Simulation summary

- A15 tungsten, Zr_{W} (12-fold site), sublattice concentration 1/32: DFT (r2SCAN) electronic DOS in a window of about ±0.4 eV centered on the Fermi energy 0.443 states/eV per atom
- CSiGe2 [Pmn21]: DFT (r2SCAN) electronic DOS in a window of about ±0.4 eV centered on the Fermi energy 0.042 states/eV per atom, enthalpy of mixing ΔH_mix from the Pmmn end members CSi3 and CGe3 0.694 meV atom⁻¹
- YVO4 (yttrium orthovanadate) [Cmcm], In_{Y}, sublattice concentration 1/6: DFT (r2SCAN) lattice constant a 5.776 Å, b lattice parameter 8.610 Å, unit-cell edge length c 7.082 Å, average distance from the dopant site to its 6 nearest neighbors 2.176 Å, relative change in mean atomic volume -1.581 %
- SrRh2P2 [P3221], neutral Sr vacancy, 30-atom cell: DFT (r2SCAN) mean outward NN displacement Δr around the defect -0.047 Å, largest displacement of a host atom 0.105 Å
- LaRhCuZn [R3m]: MACE-MPA-0 (machine-learned potential) V/N 20 Å3/atom
- L12 FePd3 [Pm-3m], (311) surface, 5.8 Å film: hybrid DFT (HSE06) (remark: doubtful: the cells may be in different spin or electronic states, so their differences needn't come from the stated change) work function 4.5 eV
- K4HClBr2 [P2/m], Cu_{i}^0, periodic cell with 32 atoms: DFT-PBEsol calculated HOMO-LUMO gap 0.891 eV
- BaCa6(10-10) surface [R-3], 9.5-Å-thick slab: DFT (r2SCAN) work function 2.7 eV
- Ga2AlN3 [C2221], V_{Ga}^0 (site 1 of 2), periodic cell with 48 atoms: DFT-PBEsol M_tot per cell 3 Bohr magnetons, maximum local spin moment 0.481 Bohr magnetons
- CaCo4As2(001) surface [P42/mnm], 9.0-Å-thick slab: DFT (r2SCAN) work function 4.0 eV
- Ca3Ag6Sn5Si [Fmm2]: PET-MAD-S 1.6 (machine-learned potential) V/N 24 Å3/atom
- ZrRuCoGa [F-43m], Mn_{Co}, 25% Mn substitution: WC electronic DOS in a window of about ±0.4 eV centered on the Fermi energy 0.509 states/eV per atom, spin polarisation near the Fermi level -43.15 %, M_tot per cell 1.84 Bohr magnetons, maximum local spin moment 2.224 Bohr magnetons
- Ca3FeN3 [Cmcm]: MS1 calculated bandgap 0.4 eV
- Pt4Ni4Ga(110) surface [I4/mmm], 11.1-Å-thick slab: GAM (remark: doubtful: it includes the strain energy of another functional's geometry) surface energy σ 1.7 J/m^2
- MgCd3Te4 [P-43m]: HLE17 directional harmonic mean hole mass ⟨1/m_h*⟩⁻¹ 0.345 m_0
- AuCu3-type YTl3 [Pm-3m], (111) surface, 5.4 Å film: DFT-PBEsol surface energy σ 0.7 J/m^2
- SrCaMoAgO6 [Cm]: PET-OMat-S (machine-learned potential) (remark: doubtful: the cell and its end members may not have kept one structure) enthalpy of mixing ΔH_mix from the C2/m end members Ca2MoAgO6 and Sr2MoAgO6 5.356 meV atom⁻¹
- ZnS2C2O6F6 [R-3], sheet, 2 layers: HSE06+D3 conduction band minimum below the vacuum level 1.0 eV
- SrMgAgSn2(100) surface [I-4m2], 9.2-Å-thick slab: BEEF-vdW work function 3.8 eV
- Sc2Pd2Ag(100) surface [P4/mbm], 3.7-Å-thick slab: SOGGA calculated bandgap 0.0 eV
- Ba2Pt6SiAs [R-3m], (11-20) surface, 10.0 Å film: hybrid DFT (HSE06) electronic DOS in a window of about ±0.2 eV centered on the Fermi energy 0.264 states/eV per atom
- Ca2PtGe2 [C2/m], V_{Ca}^0 (8-fold site), periodic cell with 30 atoms: DFT (r2SCAN) mean outward NN displacement Δr around the defect 0.018 Å, largest displacement of a host atom 0.181 Å
- K3H2F [P-3m1]: DFT (r2SCAN) calculated bandgap 4.0 eV
- Sb2AsS2, V_{As}^0 in a sheet, relative to the pure elements, supercell of 30 atoms: r2SCAN+SOC (remark: doubtful: it includes the strain energy of another functional's geometry) formation energy 1.5 eV
- MoIr4Cu3Al4(100) surface [C2], 4.1-Å-thick slab: DFT-PBEsol calculated bandgap 0.0 eV
- DyAsO4 (dysprosium arsenate) [I41/amd], (110)-oriented surface, 5.0-Å-thick slab: SOGGA (remark: doubtful: it includes the strain energy of another functional's geometry) surface energy σ 0.8 J/m^2
- Y4ZnC2Bi(11-20) surface [P-6m2], 5.4-Å-thick slab: DFT-PBEsol surface energy σ 1.3 J/m^2
- Al2O3 (alumina) [P63/mmc], (10-10)-oriented surface, 5.2-Å-thick slab: sX-LDA IP 7.9 eV
- VW8Mo4(10-11) surface [R-3m], 11.4-Å-thick slab: optPBE-vdW calculated bandgap 0.0 eV
- YMn3Al2Ga2O12 [C2/m]: r2SCAN+rVV10 (remark: not the ground state) net spin moment 0.6 Bohr magnetons per atom
- ZnWO4 (zinc tungstate) [P2/c], Cd_{Zn}, sublattice concentration 1/4: DFT (LDA) calculated largest energy gap near the Fermi level 2.878 eV, calculated HOMO-LUMO gap 2.878 eV
- Ta4V4Ga3Ge [P2/m]: PET-OMat-S (machine-learned potential) polycrystalline shear modulus in the Voigt-Reuss-Hill approximation 89.06 GPa, E_Hill 229.4 GPa, highest Γ-point phonon frequency of the simulation cell 399.3 cm-1, enthalpy of mixing ΔH_mix from the Imma end members TaVGa and TaVGe -4.346 meV atom⁻¹, ν_H 0.288, longitudinal acoustic velocity (polycrystalline average) 5.240 km s⁻¹